DFT results

* fragmentation of surface-bound Mo(NH)(PF$_3$) into surface-bound Mo(PF$_3$) and NH on the (001) face of beta-Mo$_2$N terminated by molybdenum and nitrogen: rev-vdW-DF2 (remark: this method missed its lab check; close to its periodic image, so may depend on the cell's size; only an estimate, as no saddle converged; the top lies below the separated reactants or products) activation energy from the adsorbed reactant 0.24 eV
* amorphous Ga-Zn oxide (Ga:Zn = 1:5), O atom (neighbours Zn at 1.91 Å (which has 4 O), Zn at 1.92 Å (4 O), Zn at 1.99 Å (5 O), Zn at 2.05 Å (4 O)), defect-free, quenched sample 6, 1 eV broadening, energy scale calibrated to ZnO's measured peak: r2SCAN with a full core hole (remark: such values missed their lab check; a learned potential made the glass) rising-edge energy at 0.25 Mb in the O K-edge absorption spectrum 532.01 eV, O K-edge XAS intensity-weighted average energy (IWAE, 528–548 eV) 539.05 eV, position of the 1st of 3 absorption peaks at the O K edge 534.3 eV, energy of the 2nd of 3 peaks in the O K-edge XANES 540.5 eV, photon energy at the 3rd of 3 O K-edge absorption maxima 547.4 eV
* amorphous In-Ga-Zn oxide (In:Ga:Zn = 2:1:3), O atom (bonded to 4 Zn at 1.96 to 2.02 Å), defect-free, quenched sample 4: HSE06 on r2SCAN geometries (remark: such values missed their lab check; a learned potential made the glass) ¹⁷O quadrupolar coupling constant C_Q -2.65 MHz
* an O vacancy in a stack of monoclinic HfO2(010) between Mo(110) electrodes, 6.7 Å from the electrode's outer plane at interface 1, in the monoclinic HfO2, at a site bonded to 4 Hf, 9.4×10¹³ per cm²: DFT (r2SCAN) (remark: one site in one model; not checked against measurements) formation energy at the metal gate Fermi level, chemical potential from O$_2$ molecules 6.76 eV, scavenging energy for moving this site's O to an interstitial site inside the electrode (negative = favourable) 5.99 eV, energy change on moving this site's O atom to the closer interface (negative if energetically favorable) 2.08 eV
* anatase TiO2 with 1 Er for Ti and 1 Ta for Ti in 16 formula units, lowest arrangement found, stress-free: r2SCAN+rVV10 (remark: this method missed its lab check; the rutile cell can't hold a distortion that may lower it; these methods wrongly put other TiO2 phases below rutile) E − E$_{rutile}$ 7.7 meV per formula unit
* a-In–Ga–Zn–O with cation ratio In:Ga:Zn = 5:1:6, O atom (bonded to 2 In, 1 Ga and 1 Zn; to 3 In and 1 Zn without the defect; 3.62 Å from the defect) at interstitial H (charge +1; as a hydroxyl; nearest metals Ga at 2.4 Å, In at 2.6 Å, Zn at 2.9 Å, In at 3.1 Å and In at 3.2 Å): LAK on r2SCAN geometries (remark: such values missed their lab check; a learned potential made the glass) ¹⁷O quadrupolar coupling constant C_Q 2.42 MHz
* Al7BN8 in Cm, Se on N's site, an ordered alloy, on the 2a site with 1 B + 3 Al neighbours at a mean 1.83 Å: DFT (r2SCAN) (remark: this charge state isn't settled) d$_{min}$(Se–B), q = +1 2.08 Å, Se displacement from the ideal lattice site, charge state +1 0.07 Å, d$_{min}$(Se–B), q = -1 2.07 Å, Se displacement from the ideal lattice site, charge state -1 0.03 Å
* bilayer of GaSe-type Ga2SeTe (Se-Ga-Ga-Te from the bottom) in AbbA AbbA stacking, stacking listed bottom to top, anions in uppercase: HSE06-D3(BJ) on r2SCAN+rVV10 geometries (remark: not checked against measurements) electrostatic potential jump from the vacuum below to the vacuum above 691.7 mV
* aniline adsorbed on Ge(110), with one H on each top Ge atom, coverage 0.74 per nm², intact: r2SCAN+rVV10 adsorbate charge state from Bader charge analysis (net charge, electron gain negative) 0.02 e, shift in the local vacuum level above the surface upon adsorption 0.14 eV
* amorphous Ga$_2$O$_3$ (a-Ga$_2$O$_3$), O atom (bonded to 3 Ga; 2.45 Å from the defect) (the higher in coupling of 2 such) at an O vacancy holding two H (charge 0; as two H on metals; the missing O was bonded to 3 Ga; nearest metals Ga at 1.9 Å, Ga at 2.2 Å, Ga at 2.6 Å, Ga at 2.7 Å and Ga at 2.9 Å): LAK on r2SCAN geometries (remark: such values missed their lab check; a learned potential made the glass) ¹⁷O quadrupolar coupling constant C_Q 5.55 MHz
* a-In–Ga–Zn–O with cation ratio In:Ga:Zn = 5:1:3, O atom (bonded to 3 In at 2.14 to 2.18 Å), quenched, defect-free, sample ID 6: DFT (r2SCAN) (remark: such values missed their lab check; a learned potential made the glass) ¹⁷O quadrupolar coupling constant C_Q 4.22 MHz, η$_Q$ 0.42
* (100) ScF$_3$ at the fivefold site, reaction Sc(THF)2* + 3 F* → Sc vacancy + ScF3(THF)2(g) at a top Sc atom (originally bonded to 5 F), 1.62 nm² surface cell: RPBE//r2SCAN+rVV10 (remark: not checked against measurements; a state may be metastable; includes a rearrangement of the surface; the vacancy's form may be peculiar to r2SCAN+rVV10) energy cost of releasing the etch product from the surface into the gas phase 2.29 eV
* P21/c HfO$_2$ with 12.5% La on the cation sublattice, 3.12% compensating vacancies on the O sublattice and sequential dopant filling of adjacent (010) cation planes (indexed in the polar cell), relaxed lattice, Hf$_{28}$La$_4$O$_{62}$ simulation cell: hybrid DFT (HSE06) average clamped static dielectric constant 19.2, smallest principal value of ε$_r$^S (static) 16.8, intermediate principal static dielectric constant at constant strain 19.7, largest principal low-frequency dielectric constant, clamped (fixed strain) 21.2
* α-cristobalite SiO$_2$(101) slab bearing 4.9 single silanols (≡Si-OH) per square nanometer of surface, band of the symmetric Si-C stretch of CH3 bonded to Si (one mode per cell) at the reacting site after the step O-H* + SiMe3(NEt2) → O-SiMe2(NEt2)* + CH4, cell area 1.6 nm²: r2SCAN+rVV10 (remark: the product may have lower forms; less sure, as it couples to atoms that were held) assigned motion's contribution to the vibrational band 37 %
* 4H-SiC in P6$_3$mc, #186, (Si$_\text{C}$–Ti$_\text{Si}$) defect complex, 4H polytype, charge -1, spin 1/2, on the quasi-cubic site of C and the quasi-cubic site of Si, about Cs symmetry, nucleus: Si with 4 C at 1.83 to 1.95 Å and 1 Ti at 2.64 Å, 2.64 Å from the atom with the most spin, mean of 2 alike: PBEsol on HSE06 geometries spin-up minus spin-down electron count in the atom's Voronoi cell 0.039 electrons
* hydroxylated MgO(111), with 13.1 bridging OH per nm², band of the antisymmetric N-C stretch of CH3 bonded to N (3 modes per cell) at the reacting site after the step O-H* + Hf(NMe2)4 → O-Hf(NMe2)3* + HNMe2, 0.9 nm² cell: DFT-PBEsol (remark: not checked against measurements; the product may have lower forms; rough, from few k-points) infrared intensity per cell, sum of the two in-plane polarizations 230 km/mol
* clean Pd(111), ordered monolayer of the amine C10H6F17N (R-NH2 → RNH2*, R = 1H,1H,2H,2H-perfluorodecyl), 3.81 × 10¹⁴ molecules/cm², 1 per cell: rev-vdW-DF2 (remark: not checked against measurements; r2SCAN+rVV10's magnetism here may be an artefact) ΔE$_{rxn}$ per molecule (vs uncoated surface + gas, negative if favourable) -1.59 eV, areal reaction energy ΔE/A (uncoated surface and gas as reference, ΔE < 0 favorable) -6.1 eV/nm², bare-surface work function Φ$_0$ 5.59 eV
* the reaction Ir(CH2CHCHCH2)(Cp)* → Ir(cyclo[CCHCHCHCH])(CH2CHCHCH2)* + H* on Ir(111) precovered with 5.6 NH per nm², 1.61 nm² cell: rev-vdW-DF2 (remark: the layer has a lower arrangement that the search missed; counts from the reactant's rearranged layer; the top may be too high, as its layer is in a higher form than the reactant's; the search may have missed a lower arrangement of the layer) d$_{TS}$(C-H), breaking bond 1.42 Å, magnitude of the TS imaginary frequency with the slab atoms held fixed 544 1/cm, transition-state net Bader charge of the adsorbate -0.09 e, ZPE correction to E$_a$,fwd -0.18 eV
* zircon-type HfSiO$_4$, Ni$_\text{Hf}$ defect, charge 0, spin 1, about C1 symmetry, nucleus: Ni with 6 O at 2.02 to 2.21 Å, part of the defect and with the most spin: PBEsol on HSE06 geometries spin-up minus spin-down electron count in the atom's Voronoi cell 1.625 electrons
* Sb substituted for Si at the coincidence interface of tetragonal MoSi$_2$(110) and the N-terminated wurtzite AlN(000$\bar{1}$) surface, area per solute 0.71 nm², supercell with 4:9 surface cells, rotation angle 0.1°, in-plane strains in AlN of -2.8% and -3.1%: DFT (r2SCAN) (remark: this method missed its lab check; an idealized interface, with no sites tried inside the AlN; may depend strongly on the coverage; the conductor would break within itself first; the fracture surfaces are metastable; includes a transfer of charge that parted faces wouldn't have) effect of solute on work of separation, per solute atom, Rice-Wang (positive = cohesion-enhancing, negative = embrittling), AlN-side fracture surface carrying the solute -4.08 eV, ΔW$_{sep}$ (solute on the AlN fracture surface) -0.92 J/m²
* pristine AlN(10$\bar{1}$0), ordered monolayer of the phosphonic acid C11H25O3P (R-PO(OH)2 → RPO3H* + H*, R = undecyl, H* on a surface anion), 3.24 × 10¹⁴ molecules/cm², 1 per cell: optB88-vdW on rev-vdW-DF2 geometries (remark: not checked against measurements; protons moved, so the layer isn't quite the equation's product) ΔE$_{rxn}$ per molecule (vs uncoated surface + gas, negative if favourable) -7.83 eV
* polar Pca2₁ phase of HfO$_2$ with 6.25 cat.% La and 6.25 cat.% P, zero pressure, one Hf$_{28}$La$_2$P$_2$O$_{64}$ SQS: DFT (r2SCAN) average clamped static dielectric constant 29.7, ε$_{11}$^S (static, a = long axis) 22.1, ε$_{22}$^S (static) 28.8, ε$_{33}$^S (static, polar axis c) 38.1
* hydroxylated ($\bar{1}$11) surface of monoclinic HfO$_2$ with 2.3 terminal and 2.3 bridging OH groups per nm², surface Hf atom (bonded to 7 O and H; 2.0 Å below the adsorbate-free surface's top heavy atom) beside intact adsorbed SiH3(NEt2), surface coverage 0.76 nm⁻²: r2SCAN+rVV10 minimum Hf–O bond length 2.05 Å, Hf-O bond length (max) 2.25 Å, length of the Hf–H bond 2.13 Å
* hydroxylated α-Al$_2$O$_3$(0001) with a bridging OH density of 15.3 nm⁻², band of the umbrella of CH3 bonded to Si (3 modes per cell) at the reacting site before the step O-SiMe3* + Al2Me6 → O-Al2Me5* + SiMe4 (earlier: SiMe3(NMe2) binds at O-H and loses NMe2 as HNMe2), cell area 1.4 nm²: rev-vdW-DF2 (remark: not checked against measurements) infrared intensity per cell for polarization perpendicular to the surface 28 km/mol
* MFM capacitor at 0 V (ferroelectric: Pca21 Hf$_{0.5}$Zr$_{0.5}$O$_2$ (111), both electrodes: Rh (111)), 6 cation planes thick, ordered alloy, fcc Rh strained to fit the film, abrupt single-domain model, polarization counted from cubic fluorite, with 1/2 N added for each outermost cation at its top interface, polarized toward the top interface: r2SCAN+rVV10 (remark: not checked against measurements) polarisation along the film normal at mid-thickness as a proportion of its bulk value 113 %
* non-crystalline As$_2$Se$_3$, reaction As-Se + H2 → As-H + H-Se of one molecule with one As-Se bond, for one 2.52 Å As–Se bond selected for low product energy, attacked As coordinated by 3 Se, leaving Se by 2 As, As–Se–As angle 87°: PBE0-D3(BJ) on r2SCAN+rVV10 geometries (remark: barely checked against measurements; a learned potential made the glass; probably about 0.2 eV too low, to judge by coupled cluster on molecules) energy of the transition state with respect to the separated reactants (free molecule and glass) 1.28 eV, activation barrier ΔE‡ referenced to the molecule's most stable precursor state at the bond 1.31 eV
* a-InZnO (In:Zn = 1:3), O atom (neighbours Zn at 1.96 Å (which has 4 O), Zn at 2.02 Å (3 O), Zn at 2.09 Å (4 O), In at 2.23 Å (6 O); 2.58 Å from the defect) at interstitial H (charge -1; as H on metal; nearest metals Zn at 1.6 Å, Zn at 1.7 Å, Zn at 2.7 Å, In at 2.9 Å and Zn at 3.2 Å): LAK ΔSCF on r2SCAN geometries (remark: not checked against measurements; a learned potential made the glass; usually not the lowest form at this charge; includes a lasting rearrangement of the glass; without the cell's charged background, about 0.2 eV higher per unit of positive charge) O 1s core-level shift (CLS) from the mean O binding energy in the pristine film -0.34 eV
* reaction Al(acac)I* → Al(acac)* + I* on Al/Cu-terminated η2-CuAl(001) (axes b < c < a), acac: acetylacetonate: harmonic transition-state theory on RPBE//rev-vdW-DF2 log10(k$_f$/s⁻¹) at 200 °C 5.6, log10(k$_f$/s⁻¹) at 300 °C 6.8, log10(k$_f$/s⁻¹) at 400 °C 7.6, log₁₀(k_−1/s⁻¹), reverse step, per site with θ = 1 for each reacting adsorbate, T = 300 °C 10.8
* hexagonal La$_2$O$_3$(0001), initially bare, with 5.8 O per nm² each replaced by 2 Cl, 1.20 nm² surface cell: r2SCAN+rVV10 (remark: a rebuilt layer, which a real surface needn't reach; from a provisional projection) mean La–O back-bond ICOHP on the unmodified surface (bonds that stay intact, surface La later lifted and bonded to 4 added Cl) -3.06 eV, ICOHP on the modified surface averaged over the intact backbonds to O neighbors of a raised surface La bearing 4 added Cl -4.78 eV
* amorphous Si$_2$N$_2$O with NH$_2$ (1.7 nm⁻²), OH (3.4 nm⁻²) and NH (3.4 nm⁻²), after adsorption of HF at 6.8 nm⁻², removal of one surface atom as H2O(g), 1.18 nm² surface cell: r2SCAN+rVV10 (remark: not checked against measurements; a rebuilt layer, which a real surface needn't reach; an upper bound; one patch of a glass that a learned potential made; the starting surface has a lower form) lowest removal energy found among the sites, with any ligands supplied by the surface 1.29 eV
* planar-constrained hexagonal h-AlN with 16.7% of the cations replaced by Mg and 16.7% by Hf, -3% biaxial strain relative to the wurtzite phase's (0001) plane, one Al$_{32}$Mg$_8$Hf$_8$N$_{48}$ SQS cell: DFT (r2SCAN) (remark: not checked against measurements) lattice constant a 3.142 Å, unit-cell edge c 4.749 Å
* otherwise clean Si0.75Ge0.25(001)-2×1, band of the Si-H stretch of SiH bonded to three Si (one mode per cell) at the reacting site before the step Cl* + H* → HCl(g) (at neighbouring atoms of two dimers in one row (Si-Cl and Si-H)), cell area 2.4 nm²: rev-vdW-DF2 (remark: not checked against measurements) infrared intensity per cell for polarization perpendicular to the surface 11 km/mol